crystal  symmetry  system  functional  remark  result
reaction MoHCp(CO)3* → MoH(CO)3* + (Cp)* on Mo(110) precovered with 9.1 NH per nm²  -  1.75 nm² cell  harmonic transition-state theory on r2SCAN+rVV10//rev-vdW-DF2  the same calculation in rev-vdW-DF2 missed its lab check on clean surfaces' barriers; the layer has a lower arrangement that the search missed; the barrier may be far too high, as the path may not begin at the reactant's lowest pose; only an estimate, as no saddle converged; may be too fast, as any rise to the separated fragments isn't counted  log₁₀ of the reaction probability per gas-surface collision at 300 °C, without blocking by the layer 0.0
reaction Ru(Me-amd)2(CO)2* → Ru(Me-amd)(CO)2* + Me-amd* on Ru(10-15) precovered with 5.9 O per nm²  -  1.69 nm² cell, Me-amd: N,N'-dimethylacetamidinate  RPBE//rev-vdW-DF2  the layer rearranges into a higher form than its reference, and a lower one may exist; the search may have missed a lower arrangement of the layer; the reactant is unbound in this method, so this means little  activation energy from the adsorbed reactant 0.02 eV
Ti-O bond breaking by H2O2(aq), without O-O scission, in TiO2 modeled as a Ti(OH)3-OTi(OH)3 cluster  -  3 further explicit waters, etchant at 1 mol/L, a path on which the metal first binds the new group  ωB97M-V/SMD//B3LYP-D4  this method missed its lab check; includes the metal's uptake of water; the metal may hold too few waters; forms with a further bridge, which can be much lower, were left out  electronic energy ΔE of transition state 4 (Ti–O bond rupture) referenced to the free reactants -71.6 kJ/mol
hexagonal wurtzite Al0.67Sc0.33N with a cation-site Si fraction of 8.33% and an anion-site C fraction of 8.33%  -  stress-free, one quasi-random Al28Sc16Si4C4N44 cell, uniform polarization reversal through the layered hexagonal structure  HSE06 on r2SCAN+rVV10 geometries  not checked against measurements  activation barrier for ferroelectric switching 145.9 meV per formula unit
ZrB2  P6/mmm  O trapped at a vacancy of Zr  RPBE on rescaled r2SCAN geometries  not checked against measurements  log10 of the vacancy-to-host-atom ratio at which half of the oxygen is trapped at 100 °C -25.5; log10 of the vacancy-to-host-atom ratio at which half of the oxygen is trapped at 400 °C -14.6; log10 of the vacancy-to-host-atom ratio at which half of the oxygen is trapped at 800 °C -9.5
Si0.5Ge0.5(100)-(2×1), with one H on each dimer atom  -  etch step (*Si)2(*SiH)GeF + HF(g) → (*Si)2GeF2 + *SiH2 (HF breaking the Ge-Si dimer bond), at a site where one Ge atom starts bonded to F at 1.76, Si at 2.40, Si at 2.41, Si at 2.45 Å, 1.22 nm² cell  rev-vdW-DF2//r2SCAN+rVV10  not checked against measurements; one random arrangement of the alloy  energy of adsorption before the reaction step (negative if bound) -0.51 eV
amorphous In-Ga-Zn oxide (In:Ga:Zn = 3:1:1)  -  In atom (bonded to 5 O; to 6 O without the defect; 2.84 Å from the defect) at an O vacancy holding one H (charge -1; as H on metal; the missing O was bonded to 2 In and 2 Zn; nearest metals Zn at 1.7 Å, Zn at 1.9 Å, In at 2.4 Å, Zn at 2.5 Å and Ga at 3.2 Å)  r2SCAN  such values missed their lab check, which had only other elements; a learned potential made the glass; it may ionize in a larger cell; metals trap two of the electrons, and in HSE06 such forms are almost never as stable as charge +1; includes a lasting rearrangement of the glass  ¹¹⁵In C_Q -97 MHz; electric-field-gradient (EFG) asymmetry η 0.62
CH3NH2 surface species on a NiAl(100) slab with aluminum termination  -  -  detailed balance with unit sticking on rev-vdW-DF2  this method missed its lab check on binding energies  log10(k_d/s⁻¹) for desorption at 200 °C 1.9; log10(k_d/s⁻¹) for desorption at 300 °C 4.4; log10(k_d/s⁻¹) for desorption at 400 °C 6.2
gas-phase reaction Zr(OMe)4(NMe3) → Zr(OMe)4 + NMe3  -  -  a collision-limit estimate on ωB97M-V//PBE0-D3(BJ)  not checked against measurements  common logarithm of an upper bound on the high-pressure-limit rate constant in s⁻¹ at 200 °C 10.0; common logarithm of an upper bound on the high-pressure-limit rate constant in s⁻¹ at 300 °C 11.3; common logarithm of an upper bound on the high-pressure-limit rate constant in s⁻¹ at 400 °C 12.3
the reaction cyclo[CH(Si)CHCHCHCH]* → (Cp)* + Si* on Mo/Si-terminated tetragonal MoSi2(110)  -  -  rev-vdW-DF2  not checked against measurements  reaction energy at infinite separation of the adsorbed species -0.37 eV
amorphous Al2O3 on an amorphous In3GaZn2O8 substrate  -  Ga atom (bonded to 4 O at 1.85 to 1.92 Å; 2.8 Å from the defect's centre; 1.2 Å into the amorphous In3GaZn2O8 from the interface) at an O vacancy with added H (charge +1; 0.8 Å into the amorphous In3GaZn2O8 from the interface) in a stack  r2SCAN ΔSCF on HSE06 geometries  atoms' shifts narrowly missed their lab check; one small model of the interface  ΔE_B(Ga 2p) referenced to the average line position inside the a-In3GaZn2O8 layer without the defect 0.80 eV
amorphous Ta2O5 with 4.7 OH per nm²  -  Cl atom (in Cl3Ta; bonded to Ta; accepting an H bond from O; one of 3 alike) of the adsorbed product of the step O-H* + O-TaCl4* → (O)2TaCl3* + HCl (earlier: TaCl5 binds at O-H and loses Cl as HCl), coverage 0.79 per nm²  r2SCAN on r2SCAN+rVV10 geometries  one small patch, and a learned potential made the glass; the surface is metastable, as it has a lower form; the product may have lower forms  Bader charge on Cl in the ground state -0.64 e; final-state Bader charge of Cl, including the core-hole charge 0.06 e; Bader electron gain ΔN of the adsorbate in response to core ionization (overestimates the transferred charge) 0.20; max–min spread in initial-state Cl 2p3/2 chemical shifts among like atoms 0.31 eV
ScAl  Pm-3m  freestanding [100]-oriented nanowire, 1.52 nm in diameter,, 32 atoms per repeat, as Al16Sc16, 300 K, current along the wire  r2SCAN  not checked against measurements; magnetic here, unlike the bulk, perhaps spuriously  ballistic conductance G_b with E_F shifted by -0.2 eV 9.95 G₀; ballistic conductance G_b with E_F shifted by -0.1 eV 9.05 G₀; ballistic conductance G_b with E_F shifted by +0.1 eV 9.74 G₀; ballistic conductance G_b with E_F shifted by +0.2 eV 9.87 G₀
NbN(100), bare before modification, with each of 5.2 N per nm² replaced by 3 F  -  0.78 nm² cell  r2SCAN+rVV10  a rebuilt layer, which a real surface needn't reach; from a provisional projection; the slab may be too thin  mean F-Nb ICOHP for added F bonded to 2 Nb -3.46 eV; ICOBI-derived mean bond order of F–Nb bonds formed by added F having 2 Nb in the first coordination shell 0.38
wet-etch step in which aqueous HF2⁻ and NH4⁺ together break the Ge-Si bond of the SiGe model Ge(SiH3)2(OH)-SiH3  -  3 further explicit waters, etchant at 1 mol/L, its parts already together, direct path with no adduct  ωB97M-V/SMD//B3LYP-D4  this method missed its lab check; in ωB97M-V/SMD it lies below a neighboring minimum, so is no barrier from that side  Gibbs free energy of TS2 (2 H transfers) relative to the separated reactants at 25 °C 151.6 kJ/mol
an O vacancy with added N near the interface of amorphous ZrO2 on amorphous SiO2  -  0.3 Å into the amorphous ZrO2 from interface 1  HISS  one site in one model; a metastable level in HSE06; the glass itself may hold the carrier; the defect moves or rebonds away from this site; includes a wider rearrangement of the stack; the same calculation in HSE06 missed its lab check  +4/+3 trap level above the valence band edge of amorphous ZrO2 0.39 eV
Al(C2H5)2(dmap) adsorbed on Al-terminated Ni2Al3(10-11)  -  dmap: 1-dimethylamino-2-propoxide  r2SCAN+rVV10//rev-vdW-DF2  the same calculation in rev-vdW-DF2 missed its lab check on binding energies  ΔG of adsorption at 200 °C and a pressure of 10 Pa, harmonic adsorbate model -0.61 eV; ΔG of adsorption at 300 °C and a pressure of 10 Pa, harmonic adsorbate model -0.32 eV; ΔG of adsorption at 400 °C and a pressure of 10 Pa, harmonic adsorbate model -0.03 eV
reaction Si3H8* → SiH3SiH2* + SiH3* on Si-terminated TaSi2(10-12) precovered with 3.9 N(CH3)2 per nm²  -  1.53 nm² cell  harmonic transition-state theory on r2SCAN+rVV10//rev-vdW-DF2  the same calculation in rev-vdW-DF2 missed its lab check on clean surfaces' barriers; an adsorbed state may be short-lived; it may split as it lands; the surface itself rearranges; the layer rearranges into a higher form than its reference, and a lower one may exist; only an estimate, as no saddle converged  log10 of the forward rate constant in s⁻¹ at 200 °C 1.2; log10 of the forward rate constant in s⁻¹ at 300 °C 2.7; log10 of the forward rate constant in s⁻¹ at 400 °C 3.7
amorphous In-Ga-Zn oxide (In:Ga:Zn = 3:2:1)  -  O atom (bonded to 3 In, 1 Ga and 1 Zn at 2.07 to 2.43 Å), defect-free, quenched sample 5  HSE06 on r2SCAN geometries  such values missed their lab check; a learned potential made the glass  oxygen-17 quadrupolar coupling C_Q 1.53 MHz
amorphous mixed oxide of indium, gallium and zinc in the atomic proportions 4:1:1  -  O atom (bonded to 3 In; 3.53 Å from the defect) at an O vacancy holding one H (charge -1; as H on metal; the missing O was bonded to 2 In, 1 Ga and 1 Zn; nearest metals In at 1.7 Å, Ga at 1.8 Å, Zn at 2.3 Å, In at 2.5 Å and Zn at 3.8 Å)  HSE06 on r2SCAN geometries  such values missed their lab check; a learned potential made the glass; metals trap two of the electrons, and in HSE06 such forms are almost never as stable as charge +1  oxygen-17 quadrupolar coupling C_Q 4.32 MHz
amorphous indium zinc oxide (5:1 In:Zn) with one O replaced by F  -  mean over sites  HISS + transition-state theory with r2SCAN prefactors  a learned potential made the glass; not checked against measurements; a lower hop is often missed; one hop doesn't show how mobile it is  log10 of the lowest-barrier F jump rate, s⁻¹, charge state +1, T = 100 °C -9.0; log10 of the lowest-barrier F jump rate, s⁻¹, charge state +1, T = 250 °C -2.8; log10 of the lowest-barrier F jump rate, s⁻¹, charge state +1, T = 400 °C 0.6
HfO2 (hafnium oxide)  P4_2/nmc  brittle cleavage parallel to the (100) crystallographic plane, tetragonal structure, cut between atomic planes 1.79 Å apart, with Hf and O outermost on both sides  r2SCAN  -  rigid decohesion energy at an opening of 1.4 Å 3.774 J m-2; rigid decohesion energy at an opening of 1.9 Å 4.381 J m-2; rigid decohesion energy at an opening of 2.6 Å 4.768 J m-2; rigid decohesion energy at an opening of 3.6 Å 4.944 J m-2; unrelaxed W_sep at large separation 4.998 J m-2
cubic yttrium oxide  -  Cl interstitial migration, path: the lowest for long-range travel, charge +1  r2SCAN  not checked against measurements  diffusion energy barrier 1.55 eV
β-gallium oxide  -  Li_Ga, charge +1, spin 3/2, on the Ga site with 4 O at a mean 1.84 Å, about Cs symmetry, nucleus: Ga with 4 O at 1.82 to 1.89 Å, 3.54 Å from the atom with the most spin, mean of 2 alike  DD-PBE0 on HSE06 geometries  the ground state is unsure; the sign means little, as η is near 1  ⁶⁹Ga quadrupolar coupling constant C_Q -24.0 MHz
*MoP(PF3)3 → *MoP(PF3)2 + *PF3 on β-Mo2N(001) (Mo/N-terminated)  -  -  optB88-vdW//rev-vdW-DF2  the same calculation in rev-vdW-DF2 missed its lab check; the program warned about an electronic state; only an estimate, as no saddle converged; the top lies below the separated reactants or products  activation energy from the adsorbed reactant 0.24 eV
low-cristobalite SiO2(101) (single-silanol coverage: 4.9 nm⁻²)  -  band of the O-H stretch of OH bonded to In (one mode per cell) at the reacting site after the step In-O-H* + HfCl4 → In-O-HfCl3* + HCl (earlier: InMe3 binds at O-H and loses Me as CH4, then H2O replaces the grafted group's Me with OH, releasing CH4 (twice)), 1.6 nm² cell  rev-vdW-DF2  such values missed their lab check in r2SCAN+rVV10; the product may have lower forms  ν̃_harm 3687 cm-1
gaseous InFI2  -  name: fluorodiiodoindium  binary-encounter-Bethe (BEB) theory on G0W0 levels//ωB97X-D3(BJ)  this method missed its lab check  maximum of the total ionization cross section σ_ion(E) for electron collisions 15.0 Å²
bare Ir(111)  -  band of the antisymmetric C-H stretch of CH3 bonded to Ir (2 modes per cell) at the reacting site after the step GaMe3 → GaMe2* + Me*, 1.0 nm² cell  PBEsol  not checked against measurements; the product may have lower forms  per-cell infrared absorption intensity for light polarized normal to the surface 0.0 km/mol
gallium-doped ZrO2 in the polar Pca2_1 phase, Ga on 6.25% of cation sites with compensating V_O on 1.56% of O sites  -  (001) film at +3% biaxial strain, one quasi-random Zr30Ga2O63 cell, uniform polarization reversal with oxygen crossing the cation planes, through Pbcm  HSE06 on r2SCAN+rVV10 geometries  the polar phase is strongly distorted  computed band gap E_g (at the transition state) 4.52 eV
the aqueous cleavage of the In-N bond of In(NH2)2(NH3)-NHIn(NH2)2(NH3) (a cluster model of InN) by acid hydrolysis with H3O⁺  -  3 further explicit waters, etchant at 1 mol/L, hydrolysis  B3LYP-D4/C-PCM  this method missed its lab check; the metal has fewer neighbors than in many solids, so may react far more easily than its film; the metal may hold too few waters; ωB97M-V's barriers on metals are below measured ones; forms with a further bridge, which can be much lower, were left out  Gibbs free energy increase at 25 °C between the two points that define the ωB97M-V barrier 76.2 kJ/mol
GeO2 on Ge(001)  -  O atom (bonded to 2 Ge at 1.77 Å with an angle of 125°; 3.9 Å from the defect's centre; 5.0 Å into the amorphous GeO2 from the interface) at a Ge dangling bond (backed by three O) (charge 0; spin moment 1 μB; 3.6 Å into the amorphous GeO2 from the interface) in a stack  HSE06 ΔSCF  atoms' shifts narrowly missed their lab check; one small model of the interface; the mean of any spin-split line  O 1s binding energy shift with respect to the same atom without the defect 0.01 eV
amorphous InGaZnO4 of low density (5.24 g/cm³)  -  O atom (neighbours Ga at 1.87 Å (which has 4 O), In at 2.03 Å (5 O), In at 2.19 Å (5 O); 2.39 Å from the defect) at an O vacancy (charge +2; the missing O was bonded to 1 In and 2 Zn; nearest metals Zn at 2.2 Å, In at 2.4 Å, Zn at 3.0 Å, Ga at 3.1 Å and Ga at 3.2 Å), 1 eV broadening, energy scale calibrated to ZnO's measured peak  LAK with a full core hole on r2SCAN geometries  not checked against measurements; a learned potential made the glass  peak absorption cross section at the oxygen K edge (1st peak out of 4) 0.33 Mb; O K-edge XAS peak cross-section (peak 2 of 4) 0.72 Mb; O K-edge XANES peak cross-section (peak 3 of 4) 0.65 Mb; absolute height of the 4th of 4 oxygen K-edge XAS peaks 0.80 Mb